Simulation summary

Formula, Symmetry, Case, Functional, Result
trigonal NbSn4S6Se4, "P3m1, #156", "phosphorus atom occupying a selenium lattice site (P_{Se}) (site 3 of 4), 1 in 12", r2SCAN, electronic density of states near the Fermi level (within about 0.4 eV) 0.257 states/eV per atom
trigonal Ta2NbWS8, "P3m1, #156", "neutral niobium vacancy (V_{Nb}), 48-atom cell", HSE06, electronic density of states near the Fermi level (within about 0.4 eV) 0.378 states/eV per atom
tetragonal aluminium, "I4/mmm, #139", "substitutional gold atom (Au_{Al}), 1 in 36", rVV10, electronic density of states near the Fermi level (within about 0.4 eV) 0.388 states/eV per atom
Ag2SnBiTe4, P2/m, "neutral Ag-on-Sn antisite, 32-atom cell", r²SCAN+SOC, electronic density of states near the Fermi level (within about 0.4 eV) 0.367 states/eV per atom
cubic Mn4Co8Zn3In, "Pm-3m, #221", -, PBEsol, "electronic density of states near the Fermi level (within about 0.4 eV) 1.113 states/eV per atom; degree of spin polarisation around E_F 39.83 %; max. atomic spin moment m_s 2.625 Bohr magnetons; magnetocrystalline anisotropy energy (positive for an easy axis) 0.000 meV atom⁻¹; volumetric magnetocrystalline anisotropy K_mc (positive for easy axis, negative for easy plane) 0.000 MJ/m³; element-resolved orbital moment for the most magnetic element 0.018 Bohr magnetons"
CoPt4Ni4, I4/mmm, -, PBEsol, electronic density of states near the Fermi level (within about 0.4 eV) 1.404 states/eV per atom; degree of spin polarisation around E_F -49.17 %; max. atomic spin moment m_s 1.827 Bohr magnetons
monoclinic Ni3Sb2As2, "P21/c, #14", -, HISS, electronic density of states near the Fermi level (within about 0.4 eV) 0.342 states/eV per atom
TiNbCo4Al2, P-4m2, -, SG4, electronic density of states near the Fermi level (within about 0.4 eV) 0.839 states/eV per atom
monoclinic Co4Si5, "P21/m, #11", "gold atom occupying a cobalt lattice site (Au_{Co}) (site 1 of 4), 1 in 16", r2SCAN, electronic density of states near the Fermi level (within about 0.4 eV) 0.235 states/eV per atom
CrB-type yttrium monosilicide, -, "platinum atom occupying an yttrium lattice site (Pt_{Y}), 25% Pt", v2-sregTM, electronic density of states near the Fermi level (within about 0.4 eV) 0.543 states/eV per atom
WNiAl2, Fm-3m, -, SCAN+rVV10, electronic density of states near the Fermi level (within about 0.4 eV) 0.767 states/eV per atom
tetragonal K2AgCuF6, "I4/mmm, #139", "neutral copper self-interstitial (Cu_{i}), 30-atom cell", HSE06, electronic density of states near the Fermi level (within about 0.4 eV) 0.244 states/eV per atom
A15 Ta3Sn, -, "germanium atom occupying a tin lattice site (Ge_{Sn}), 1 in 8", r2SCAN, electronic density of states near the Fermi level (within about 0.4 eV) 0.905 states/eV per atom
orthorhombic TiNb3B4, "Pmm2, #25", "gallium atom occupying a boron lattice site (Ga_{B}) (site 4 of 4), 1 in 16", OFR2, electronic density of states near the Fermi level (within about 0.4 eV) 0.306 states/eV per atom
Zr2CuSi4, Cmcm, "Hf substituting for Zr (10-fold site), 25% Hf", r2SCAN, electronic density of states near the Fermi level (within about 0.4 eV) 0.259 states/eV per atom
orthorhombic Ag11CuSn3Sb, "Pmm2, #25", "neutral tin vacancy (V_{Sn}) (next to 12 Ag), 32-atom cell", LDA, electronic density of states near the Fermi level (within about 0.4 eV) 0.293 states/eV per atom